DFT results

Calculations on orthorhombic ScRh₃Ga₂ [Cmmm] with DFT (r2SCAN) yield a ρ of 9.49 g/cm3, an E_compound − E_competing phases of 30 meV/atom, an E_coh of 5.25 eV atom⁻¹ and a DOS at EF of 0.31 per eV per atom.